Computed values

DFT (PBEsol) gives As replacing Si (site 1 of 7) in SnSi₁₃ (space group Imm2, orthorhombic) (1 in every 26 substituted) a substitution energy of 0.39 eV.

HSE06 hybrid DFT gives Zn substituting for Cu (next to 8 Cu) in Pd3Cu4 (space group R-3) (1 in 16) (remark: doubtful: it includes the strain energy of another functional's geometry) a substitution energy of -0.68 eV.

HSE06 hybrid DFT gives Pb substituting for Al in CoGa4Al (space group I4/mcm) (1 in 4) a substitution energy of 1.62 eV.

r2SCAN+D3(BJ) gives Si replacing Al (site 2 of 7) in Al₇P₃As₄ (space group R3m, rhombohedral) (1 in every 21 substituted) a substitution energy of 2.24 eV.

DFT-LDA predicts that P replacing N in Sc₄SnBiN₂ (space group P6̄m2, hexagonal) (1 in every 8 substituted) (remark: doubtful: it includes the strain energy of another functional's geometry) has a substitution energy of 2.22 eV.

MACE-MPA-0 (machine-learned potential) gives Te replacing Be in wurtzite-derived beryllium silicon nitride (1 in every 8 substituted) a substitution energy of 9.56 eV.

DFT (PBEsol) predicts that W replacing Fe (4-fold site) in Fe₃O₄ (triiron tetraoxide) (space group Fd3̄m, cubic) (1 in every 12 substituted) has a substitution energy of 1.13 eV.

rVV10 predicts that Rb replacing Ba in BaSbSe₂F (space group P2₁/c, monoclinic) (1 in every 8 substituted) has a substitution energy of 3.56 eV.

r2SCAN+D4 predicts that P replacing O (next to 1 Zn) in Sr₂ZnO₃ (space group Immm, orthorhombic) (1 in every 15 substituted) has a substitution energy of 5.59 eV.

BEEF-vdW predicts that Hf replacing Sc (8-fold site) in Sc₄Pt₂PdAg (space group R3̄m, rhombohedral) (1 in every 16 substituted) (remark: doubtful: it includes the strain energy of another functional's geometry) has a substitution energy of 0.58 eV.

PET-OMAD-S (machine-learned potential) gives Ti replacing Nb in NbCuIn₂ (space group P4/mmm, tetragonal) (1 in every 8 substituted) a substitution energy of -0.56 eV.

DFT (PBEsol) gives Nb replacing W in WMoPd₄ (space group P4/mmm, tetragonal) (1 in every 9 substituted) (remark: doubtful) a substitution energy of -0.85 eV.

r2SCAN meta-GGA predicts that Cd replacing Mo in MoN (molybdenum mononitride) (space group P3m1, trigonal) (1 in every 18 substituted) has a substitution energy of 1.91 eV.

vdW-DF3-opt2 gives Rh replacing Si in CdI2-type silicon(IV) sulfide (1 in every 9 substituted) a substitution energy of 0.29 eV.

DFT-LDA predicts that Ga replacing Ti in ZrTiSe₃Te (space group P3m1, trigonal) (1 in every 4 substituted) (remark: doubtful: it includes the strain energy of another functional's geometry) has a substitution energy of 2.40 eV.

r2SCAN meta-GGA gives Co substituting for Ge in GeSe2 (space group I-42d) (1 in 10) a substitution energy of 1.38 eV.

DFT (PBEsol) predicts that C replacing O (5-fold site) in KBa₃Ru₂O₉ (space group P3̄m1, trigonal) (1 in every 18 substituted) (remark: not the ground state) has a substitution energy of 4.82 eV.

r2SCAN+SOC gives Pd replacing Nb (site 2 of 2) in NbSe₂ (niobium(IV) selenide) (space group P6₃/mmc, hexagonal) (1 in every 16 substituted) (remark: doubtful: it includes the strain energy of another functional's geometry) a substitution energy of 2.17 eV.

SevenNet-l3i5 (machine-learned potential) predicts that Pt substituting for Ag (6-fold site) in LaAg5 (space group P6/mmm) (1 in 30) has a substitution energy of -1.21 eV.

HSE06 hybrid DFT gives As replacing P in MgGeP₂ (magnesium germanium diphosphide) (space group I4̄2d, tetragonal) (1 in every 16 substituted) (remark: doubtful: it includes the strain energy of another functional's geometry) a substitution energy of 0.07 eV.

r2SCAN+SOC predicts that Ga replacing Si in Nb₅Si₃ (pentaniobium trisilicide) (space group P6₃/mcm, hexagonal) (1 in every 12 substituted) (remark: doubtful: it includes the strain energy of another functional's geometry) has a substitution energy of 0.72 eV.

r2SCAN meta-GGA gives Zr replacing Ti (site 2 of 2) in Ti₃NbGe₈ (space group C222, orthorhombic) (1 in every 6 substituted) a substitution energy of -0.30 eV.

r2SCAN meta-GGA gives V substituting for Cu in chalcostibite CuSbS2 (space group Pnma) (1 in 8) a substitution energy of 0.18 eV.

r2SCAN+rVV10 gives Re replacing Cu in stannite-type Cu₂ZnSiTe₄ (1 in every 10 substituted) (remark: doubtful) a substitution energy of 3.98 eV.

DFT (PBEsol) predicts that Hf replacing Zr in MgZrAu₆ (space group C2/m, monoclinic) (1 in every 4 substituted) has a substitution energy of 0.09 eV.

DFT (PBEsol) gives Zn replacing In in MgCu₄In (space group F4̄3m, cubic) (1 in every 4 substituted) a substitution energy of 0.40 eV.

r2SCAN meta-GGA predicts that As replacing Pt in fct CoPt (1 in every 16 substituted) has a substitution energy of 0.64 eV.

HSE06 hybrid DFT predicts that S substituting for Te in CuInSiTe4 (space group I-4) (1 in 20) has a substitution energy of -0.49 eV.

DFT-LDA gives S replacing P (site 2 of 3) in In₄Al₂P₃As₃ (space group Pmm2, orthorhombic) (1 in every 6 substituted) (remark: doubtful: it includes the strain energy of another functional's geometry) a substitution energy of 0.04 eV.

MACE-MPA-0 (machine-learned potential) gives In replacing Au in CrPd₉Au₂ (space group P4/mmm, tetragonal) (1 in every 4 substituted) (remark: not the ground state) a substitution energy of -1.59 eV.

AM05 gives C substituting for N (site 2 of 4) in ZrTi2N3 (space group P-3m1) (1 in 24) (remark: doubtful: it includes the strain energy of another functional's geometry) a substitution energy of 2.12 eV.

HSE06 hybrid DFT predicts that In replacing Ga (site 1 of 4) in La₂AgGa₁₀ (space group C2/m, monoclinic) (1 in every 40 substituted) has a substitution energy of 0.31 eV.